Computed values

Task: estimate the DFT (r2SCAN) result for an As dangling bond (backed by two Ga and one Al) near the interface of Al2O3 on As-terminated GaAs(001) (1.0 Å into the GaAs from interface 2, the lower As-terminated (001) face of GaAs against Al2O3, total charge +1, reaction: among the atoms of As-H, a step that breaks As-H and forms As-H and As-As) (remark: one path at one site in one model; a more direct path may be much lower; only H's modes are counted; not checked against measurements).
Answer: zero-point vibrational energy (ZPVE) correction to the forward barrier height, with H -0.064 eV, ΔE_ZPE‡ (forward, D) -0.045 eV, ZPE correction to the reverse activation energy (H) -0.115 eV, zero-point energy correction to the reverse barrier for deuterium -0.082 eV, ZPE correction to ΔE_rxn with ordinary hydrogen (protium) 0.051 eV and ZPE correction to the reaction energy (D) 0.036 eV